Formula; Space group; System; Method; Remark; Result
intermetallic YbCuIn5; P4/mmm, tetragonal; -; r²SCAN; doubtful; D(E) averaged from about 0.2 eV below to about 0.2 eV above E_F 0.354 states/eV per atom
TlPdF3 (thallium palladium fluoride); Pm-3m, cubic; -; MACE-MPA-0 (machine-learned potential); -; compression modulus 64 GPa
InAl4P2As3; Imm2; on the lattice of InGa4P2As3; GGA-PBEsol; -; effective mass of electrons 0.33 m_e
LaPb; I41/amd; -; PBEsol+SOC; -; D(E) averaged from about 0.2 eV below to about 0.2 eV above E_F 0.720 states/eV per atom
CaGeBr6; Fm-3m; -; r²SCAN; doubtful: the gap is so narrow that the bands may be inverted; hole effective mass (harmonic mean over directions) 1.351 m_e
LiZnSeH; R-3m, rhombohedral; -; PET-OMat-S (machine-learned potential); -; formation energy per atom -0.6 eV atom⁻¹
VTiNbS6 (vanadium titanium niobium sulfide); Cm, monoclinic; [010] axis strained uniaxially by -2.25%; vdW-DF-cx; -; "D(E) averaged from about 0.2 eV below to about 0.2 eV above E_F 0.577 states/eV per atom; electron spin polarization in an energy window around E_F 8.13 %; maximum spin magnetic moment on a single atom 0.904 μ_B"
Ga2SeTe2; Imm2, orthorhombic; [100] axis strained uniaxially by +0.75%; r²SCAN; -; "strain energy 0.369 meV per atom; uniaxial stress (+ tensile, − compressive) 0.502 GPa"
intermetallic CoNiAl2; Fm-3m, cubic; -; PET-OMat-S (machine-learned potential); without LO-TO splitting; highest phonon wavenumber at q = 0 (without LO–TO splitting) 340 cm⁻¹
intermetallic PdNi2AuIn2; Cmmm, orthorhombic; -; OFR2; doubtful: it includes the strain energy of another functional's geometry; formation energy per atom -0.1 eV atom⁻¹
CaCrCl6 (calcium chromium chloride); R-3, rhombohedral; -; HSE; -; "elastic stiffness coefficient c44 18.22 GPa; maximum spin magnetic moment on a single atom 2.123 μ_B; Poisson's ratio (Hill) 0.246; polycrystalline longitudinal sound velocity 3.723 km/s; shear sound speed (polycrystalline) 2.161 km/s; Debye temperature from elastic wave velocities 244.3 K"
Co4Rh; I4/m; -; r²SCAN; -; "D(E) averaged from about 0.2 eV below to about 0.2 eV above E_F 0.793 states/eV per atom; electron spin polarization in an energy window around E_F -64.57 %; maximum spin magnetic moment on a single atom 1.977 μ_B"